tetragonal YNbO4 (I41/a): theory against experiment

Lattice constant a: measured: 5.16 Å (scheelite) | calculated: HSE 5.185 Å; r²SCAN 5.199 Å; GGA-PBE 5.231 Å; GGA-PBEsol 5.17 Å
Lattice constant c: measured: 11.075 Å (scheelite type); 10.89 Å (fergusonite-(Y), scheelite type); 10.91 Å (scheelite) | calculated: GGA-PBE 11.1 Å; GGA-PBEsol 10.88 Å; HSE 10.97 Å; r²SCAN 10.98 Å
Density: measured: 5.7 g/cm³ (fergusonite, tetragonal, natural mineral) | calculated: r²SCAN 5.502 g/cm³; HSE 5.535 g/cm³; GGA-PBEsol 5.616 g/cm³; r2SCAN+rVV10 5.56 g/cm³; GGA-PBE 5.37 g/cm³; BEEF-vdW 5.3 g/cm³